DFT results

Within HSE06 on r2SCAN+rVV10 geometries, wurtzite AlN with Zn on 12.5% of the cation sites and compensating vacancies on 4.17% of the N sites (stress-free, one quasi-random Al42Zn6N46 cell, uniform polarization reversal through the layered hexagonal structure) (remark: not checked against measurements) is found to have an energy barrier to polarisation reversal, ΔE_b of 207.5 meV per formula unit.

Within r²SCAN, wz-AlN with a cation-site Gd concentration of 33.3% ((0001) layer under equibiaxial strain of -2%, one Al32Gd16N48 special quasi-random cell, domain-wall-free polarity inversion through the h-BN-like layered structure) (remark: not checked against measurements) is found to have an energy barrier to polarisation reversal, ΔE_b of 460.6 meV per formula unit and a ΔE(reversed − initial), same dopant site occupancy of 5.2 meV per formula unit.

polar orthorhombic (Pca21) Hf0.5Zr0.5O2 with La on 6.25% of the cation sites and compensating vacancies on 1.56% of the O sites ((001) film at +2% biaxial strain, one quasi-random Hf15Zr15La2O63 cell, lowest unconstrained path found for polarization reversal in 32 formula units) was studied in r²SCAN (remark: not checked against measurements), where its energy barrier to polarisation reversal, ΔE_b equals 37.2 meV per formula unit.

Si-substituted wurtzite Al0.67Sc0.33N (cation-site fraction 6.25%) with compensating cation vacancies (cation-site fraction 2.08%) (stress-free, one Al28Sc16Si3N48 SQS, most favourable unconstrained ferroelectric reversal path identified in a cell of 48 f.u.) was studied in r²SCAN (remark: not checked against measurements), where its energy barrier to polarisation reversal, ΔE_b equals 66.0 meV per formula unit.

Within HSE06 on r2SCAN+rVV10 geometries, polar o-ZrO2 with 6.25% of the cations replaced by Sc and 1.56% of the O sites left vacant as compensation ((001) film, +2% biaxial strain, Zr30Sc2O63 SQS cell, homogeneous polarization switching via the tetragonal phase) (remark: not checked against measurements; the tetragonal structure is no minimum here, so the path may pass by others) is found to have an energy barrier to polarisation reversal, ΔE_b of 35.0 meV per formula unit.

Within GGA-PBEsol, wz-Al0.75Sc0.25N with a cation-site Ga concentration of 16.7% ((0001) film, biaxial strain ε = -3%, one Al28Sc12Ga8N48 quasirandom cell, lowest-lying unconstrained +P to −P path found, 48 f.u.) (remark: not checked against measurements) is found to have an energy barrier to polarisation reversal, ΔE_b of 89.6 meV per formula unit.

polar orthorhombic (Pca21) Hf0.5Zr0.5O2 with Mg on 3.12% of the cation sites and compensating vacancies on 1.56% of the O sites ((001) film at -2% biaxial strain, one quasi-random Zr16Hf15MgO63 cell, uniform polarization reversal with oxygen crossing the cation planes, through Pbcm) was studied in r2SCAN+rVV10 (remark: not checked against measurements), where its energy barrier to polarisation reversal, ΔE_b equals 128.9 meV per formula unit, its ΔE(reversed − initial), same dopant site occupancy equals 0.8 meV per formula unit and its c-axis spontaneous polarization, half the polarization change on switching equals 65.1 μC cm⁻².

Within GGA-PBEsol, HfO2:(Lu,Ta) in the polar Pca2₁ phase, on 6.25% and 6.25% of cation sites respectively (fully relaxed, one Hf28Lu2Ta2O64 SQS, uniform switching through the tetragonal P4_2/nmc structure) (remark: not checked against measurements) is found to have an energy barrier to polarisation reversal, ΔE_b of 76.6 meV per formula unit, a ΔE(reversed − initial), same dopant site occupancy of -2.6 meV per formula unit and a c-axis spontaneous polarization, half the polarization change on switching of 54.3 μC cm⁻².